DFT results

Within DFT (r2SCAN), a Zn atom (bonded to 4 O and 1 H; to 4 O without the defect; 2.09 Å from the defect) at interstitial H (charge -1; as H on metal; nearest metals Ga at 1.6 Å, Zn at 2.1 Å, Ga at 2.9 Å, Zn at 3.0 Å and Zn at 3.3 Å) in a-GaZnO (Ga:Zn = 1:1) (remark: such values missed their lab check; a learned potential made the glass; usually not the lowest form at this charge) is found to have a quadrupole coupling C_Q of ⁶⁷Zn of -21.3 MHz and a field-gradient asymmetry η of 0.52.
the gas-phase silylation reaction RhCl3 + SiHCl3 → Rh(SiCl3)Cl2 + HCl was studied in ωB97X-D3(BJ) (remark: a ground state's spin is unsure), where its activation entropy at 298 K and 1 bar (from separated reactants, singlet path) equals -172.3 J/(mol K) and its zero-point contribution to the activation enthalpy (from separated reactants, singlet path) equals -4.0 kJ/mol.
The reaction H2(g) + CH3* → H* + CH4(g) (exchange with a surface group; the molecule's H atom bonds to the surface group's C atom, and the rest of the molecule stays on the surface) at a surface In atom at the trench's edge on otherwise clean InAs(001)-β2(2×4) (a neighbouring As bears H, 2.96 nm² cell) was studied in transition-state theory on rev-vdW-DF2//r²SCAN+rVV10 (remark: not checked against measurements), where its log10 of the rate of crossing the barrier in s⁻¹ (from the gas at 1 Torr, per free site, 400 °C) equals -6.9, its log10 of the rate of crossing the barrier in s⁻¹ (from the gas at 1 Torr, per free site, 550 °C) equals -5.1 and its log10 of the rate of crossing the barrier in s⁻¹ (from the gas at 1 Torr, per free site, 700 °C) equals -3.9.
C on Si's site next to Ge on Si's site in β-Si3N4 (space group P63/m) (in its lowest form at each charge) was studied in hybrid DFT (HSE06) (remark: not checked against measurements), where its change in formation energy at a hydrostatic volume change of -1.5% (charge 0) equals -179 meV, its change in formation energy at a hydrostatic volume change of +1.5% (charge 0) equals 172 meV, its change in formation energy at -2% biaxial strain in the (001) plane (charge 0) equals -384 meV, its change in formation energy at +2% biaxial strain in the (001) plane (charge 0) equals 330 meV, its change in formation energy at -1% strain under uniaxial stress along [100] in the most favourable orientation (charge 0) equals -65 meV and its change in formation energy at +1% strain under uniaxial stress along [100] in the most favourable orientation (charge 0) equals 38 meV.